According to PET-OMAD-S (machine-learned potential), Cd3ZnO4 (Pm, #6) (remark: without LO-TO splitting) has a top zone-centre optical mode of 495 cm⁻¹.